Simulation summary

formula, symmetry, functional, calculated band gap [eV]
tetragonal LaMnRuP2, "I-4m2, tetragonal", PBEsol+DMFT, 0.00